Computed values

We ran DFT (r2SCAN) on LaPtNAs (P4/nmm) and found that its theoretical density is 9.684 g/cm^3, its mean NN distance is 2.134 Å, its a is 4.148 Å, its unit cell dimension c is 8.430 Å and its avg. NN distance at the Pt site (4 neighbors) is 2.483 Å.
We ran DFT (r2SCAN) on SrSnHgO2I2 (Cm) and found that its theoretical density is 6.343 g/cm^3, its mean NN distance is 2.509 Å, its a is 12.16 Å, its lattice parameter b is 4.120 Å, its unit cell dimension c is 8.662 Å and its cell angle beta (conventional cell) is 123.3 degrees.
We ran DFT (r2SCAN) on SrLuZn2Si2 (P-3m1) and found that its theoretical density is 5.927 g/cm^3, its mean NN distance is 2.654 Å, its a is 4.133 Å, its unit cell dimension c is 8.514 Å and its avg. NN distance at the Lu site (12 neighbors) is 3.030 Å.
When Ti3VC3N (R3m) is calculated with DFT (r2SCAN), the theoretical density is 5.267 g/cm^3, the mean NN distance is 2.113 Å, the a is 3.013 Å, the unit cell dimension c is 29.42 Å and the avg. NN distance at the V site (6 neighbors) is 2.099 Å.
When MoNb3C2N2 (P4/mmm) is calculated with DFT (r2SCAN), the theoretical density is 8.218 g/cm^3, the mean NN distance is 2.202 Å, the a is 4.403 Å, the unit cell dimension c is 4.446 Å and the avg. NN distance at the Mo site (6 neighbors) is 2.209 Å.
Experiment gives InTe (tetragonal, I4/mcm) a density of 6.29 g/cm³. We ran DFT (PBEsol) on indium monotelluride (Pnnm) and found that its theoretical density is 6.920 g/cm^3, its mean NN distance is 2.913 Å, its a is 4.396 Å, its lattice parameter b is 12.03 Å, its unit cell dimension c is 4.402 Å and its avg. NN distance at the Te site (3 neighbors) is 3.047 Å.
We ran r²SCAN+rVV10 on OsGaOCl4 (C2/m) and found that its theoretical density is 4.872 g/cm^3, its mean NN distance is 2.283 Å, its a is 11.84 Å, its lattice parameter b is 3.654 Å, its unit cell dimension c is 6.899 Å and its cell angle beta (conventional cell) is 107.5 degrees.
When ZrPtPdZn (F-43m) is calculated with DFT (r2SCAN), the theoretical density is 11.60 g/cm^3, the mean NN distance is 2.772 Å, the a is 6.401 Å and the avg. NN distance at the Zn site (8 neighbors) is 2.772 Å.
When AgCu2SbSe4 (I-42m) is calculated with DFT (r2SCAN), the theoretical density is 5.780 g/cm^3, the mean NN distance is 2.459 Å, the a is 5.849 Å, the unit cell dimension c is 11.30 Å and the avg. NN distance at the Sb site (4 neighbors) is 2.576 Å.
When Ge2S3Se (Pm) is calculated with r²SCAN+rVV10, the theoretical density is 4.296 g/cm^3, the mean NN distance is 2.426 Å, the a is 5.981 Å, the lattice parameter b is 3.461 Å, the unit cell dimension c is 5.983 Å and the cell angle beta (conventional cell) is 90.01 degrees.
We ran hybrid DFT (HSE06) on CsLiAg2Te2 (P-3m1) and found that its theoretical density is 5.684 g/cm^3, its mean NN distance is 3.028 Å, its a is 4.754 Å, its unit cell dimension c is 9.118 Å and its avg. NN distance at the Li site (12 neighbors) is 3.151 Å.
We ran DFT (r2SCAN) on WMo3 (Immm) and found that its theoretical density is 12.47 g/cm^3, its mean NN distance is 2.732 Å, its a is 3.156 Å, its lattice parameter b is 4.464 Å, its unit cell dimension c is 8.919 Å and its avg. NN distance at the W site (14 neighbors) is 2.914 Å.